{"formula": "silver solute at the Σ7 CSL symmetric tilt boundary (321)[-111] in fcc iridium", "case": "substituting for Ir 3.5 Å from the boundary plane, one solute atom per 0.83 nm²", "xc": "r2SCAN meta-GGA", "remark": "this method missed its lab check", "segregation energy relative to a substitutional site in bulk Ir (negative = favorable segregation) [eV]": -0.31}
{"formula": "Mo at the Ir(111)/α-Al2O3(0001) coincidence interface with Al-terminated α-Al2O3", "case": "one solute atom per 0.77 nm², matched at 3:1 surface cells, rotated by 30°, Al2O3 strained by -1.1% and -1.1%", "xc": "RPBE", "remark": "not checked against measurements; an idealized interface, with no sites tried inside the Al2O3; the cell's two interfaces act on each other across the thin layer", "minimum segregation energy over all sites, relative to a substitutional site in bulk Ir (negative if bound) [eV]": -0.33}